DFT results

Crystal, Symmetry, Theory, Enthalpy of formation [eV per atom]
CrMoAs2P2, Cm, r2SCAN+rVV10, -0.29